Computed values

Compound	Space group	System	Method	Surface energy [J/m²]
Al$_2$AsSb	R3m, No. 160	(11$\bar{2}$0) surface, film thickness 6.3 Å	PET-OMat-S (machine-learned potential)	0.59